Simulation summary

Q: What does PBEsol give for a (11-20) slab of ZrSiC2 in R3m (film 9.9 angstroms in thickness)?
A: The calculated band gap is 0.75 eV.

Task: estimate the WC result for a (110) slab of orthorhombic tridymite (silicon(IV) oxide) in C222_1 (film 4.4 angstroms in thickness).
Answer: valence band maximum below the vacuum level 8.35 eV
Experimentally, SiO2 (amorphous) has an ionisation energy of 9.4 eV.

Task: estimate the PBEsol result for the (10-10) surface of wurtzite AlN in P63mc (10.8 Å film).
Answer: average nearest-neighbour interatomic distance 1.840 Å, slab thickness d between the centres of the outermost atoms 8.900 Å and minimum atomic pair distance r_min 1.768 Å

Task: estimate the PBE+D3(BJ) result for Hf2ZrSe4Te2 in C2/m.
Answer: mean interlayer distance 6.308 Å

Q: What does PBEsol give for a (10-10) slab of NiAs-type SnCu in P6_3/mmc (film 3.6 angstroms in thickness)?
A: The electronic density of states near the Fermi level (within about 0.2 eV) is 0.497 states/eV per atom.

Task: estimate the HSEsol result for a (010) slab of In2ScAlN4 in Cm (film 3.4 angstroms in thickness).
Answer: valence band maximum below the vacuum level 5.63 eV

Q: What does r²SCAN give for HfTiV2O8 in P1?
A: The maximum local spin moment is 1.056 μ_B and the mixing enthalpy with respect to Pc HfVO4 and Pc TiVO4 is 12.23 meV atom⁻¹.

Task: estimate the PBEsol result for a (001) slab of rutile hafnium dioxide (film 9.6 angstroms in thickness).
Answer: average nearest-neighbour interatomic distance 1.973 Å, slab thickness d between the centres of the outermost atoms 8.107 Å and minimum atomic pair distance r_min 1.929 Å

Q: What does r²SCAN give for a 2D form of MgGeTi2O6 (remark: doubtful)?
A: The electron affinity (EA) is 4.11 eV.

Task: estimate the r2SCAN+rVV10 result for Ta2F in Fmmm.
Answer: electronic density of states near the Fermi level (within about 0.4 eV) 0.621 states/eV per atom

Q: What does PBEsol give for a (11-20) slab of ordered Ga0.6Al0.4P in R3m (film 7.7 angstroms in thickness)?
A: The γ_surf is 0.91 J/m².

Q: What does r²SCAN give for a neutral Ti-site vacancy (VTi) in ordered Hf0.5Ti0.5Si in P2_1/m (32 atoms/cell)?
A: The electronic density of states near the Fermi level (within about 0.4 eV) is 0.408 states/eV per atom.